Simulation summary

GGA-PBEsol run on NiAg (space group R-3m, #166), +0.5% uniaxial strain along [0001] finished: softest optical mode frequency at q = 0 (negative if unstable) = 111.4 cm^-1
MACE-MPA-0 (machine-learned potential) run on Ga2ScAlO6 (space group R3, #146) finished: softest optical mode frequency at q = 0 (negative if unstable) = 157.8 cm^-1
EAM (force field) run on Zr2Ta (space group P3m1, #156) finished: softest optical mode frequency at q = 0 (negative if unstable) = 50.62 cm^-1
Stillinger-Weber (force field) run on CdHgZnTe3 (space group P3m1, #156), -3.6% biaxial strain in the (0001) plane finished: softest optical mode frequency at q = 0 (negative if unstable) = 36.21 cm^-1
PET-MAD-S 1.6 (machine-learned potential) run on CaIn2P2 (space group P63/mmc, #194) finished: softest optical mode frequency at q = 0 (negative if unstable) = 37.31 cm^-1
PBE+D3(BJ) run on ordered W0.5Mo0.5Se2 (space group P-6m2, #187), +3% biaxial strain in the (0001) plane, other dimensions held finished: softest optical mode frequency at q = 0 (negative if unstable) = 24.61 cm^-1
GGA-PBE run on magnesium silicon arsenide (space group R-3m, #166), +1% biaxial strain in the (0001) plane finished: softest optical mode frequency at q = 0 (negative if unstable) = 116.2 cm^-1
SevenNet-0 (machine-learned potential) run on Cu2InGaO4 (space group Imm2, #44) finished: softest optical mode frequency at q = 0 (negative if unstable) = 32.53 cm^-1
GGA-PBEsol run on ordered In0.4Ga0.6P (space group R3m, #160), at 2 GPa finished: softest optical mode frequency at q = 0 (negative if unstable) = 41.08 cm^-1
r²SCAN+D3(BJ) run on 2H-tungsten disulfide (space group P63/mmc, #194), -0.75% uniaxial strain along [11-20] finished: softest optical mode frequency at q = 0 (negative if unstable) = 25.74 cm^-1
GGA-PBEsol run on CoTiNiAl (space group Pmmm) finished: softest optical mode frequency at q = 0 (negative if unstable) = 110.3 cm^-1
PET-MAD-S 1.6 (machine-learned potential) run on GaAlAsSb (space group P3m1, #156) finished: softest optical mode frequency at q = 0 (negative if unstable) = 56.93 cm^-1
PET-MAD-S 1.6 (machine-learned potential) run on Pb3Si3N8 (space group R-3m, #166) finished: softest optical mode frequency at q = 0 (negative if unstable) = 41.24 cm^-1
GGA-PBEsol run on MgCuH3F (space group Amm2, #38) finished: softest optical mode frequency at q = 0 (negative if unstable) = 99.78 cm^-1
MACE-MPA-0 (machine-learned potential) run on Ti2CO2 (space group I-4m2, #119), at 4 GPa (remark: doubtful: it relaxed to a cell whose proportions differ from the given one's by over 8%) finished: softest optical mode frequency at q = 0 (negative if unstable) = 163.6 cm^-1
MACE-MPA-0 (machine-learned potential) run on NaLaZr2O6 (space group I-42m) finished: softest optical mode frequency at q = 0 (negative if unstable) = -131.6 cm^-1
GGA-PBEsol run on IrCuAl2 (space group P4/mmm), at 4 GPa finished: softest optical mode frequency at q = 0 (negative if unstable) = 129.1 cm^-1
PBE+D3 run on Pb3Si (space group P3m1, #156) finished: softest optical mode frequency at q = 0 (negative if unstable) = 11.93 cm^-1
GGA-PBE run on ordered InSb0.8As0.2 (space group Imm2, #44) finished: softest optical mode frequency at q = 0 (negative if unstable) = 34.70 cm^-1
r²SCAN run on silver metasilicate (space group P21/m, #11), on the lattice of Ag2CO3 finished: softest optical mode frequency at q = 0 (negative if unstable) = 43.71 cm^-1
MACE-MPA-0 (machine-learned potential) run on Fe2CoPt (space group Pmmm, #47) finished: softest optical mode frequency at q = 0 (negative if unstable) = 115.5 cm^-1
PET-OMat-S (machine-learned potential) run on SnCdSSe, isolated sheet, +0.8% biaxial strain in its plane finished: softest optical mode frequency at q = 0 (negative if unstable) = 64.99 cm^-1
GGA-PBEsol run on ordered Sn0.5Ge0.5Se, isolated sheet, +3.2% uniaxial strain in its plane, at right angles to a shortest lattice vector, other dimensions held finished: softest optical mode frequency at q = 0 (negative if unstable) = 59.64 cm^-1
LDA run on MgGeN2 (space group R3m), +2% biaxial strain in the (0001) plane, other dimensions held (remark: doubtful) finished: softest optical mode frequency at q = 0 (negative if unstable) = 171.8 cm^-1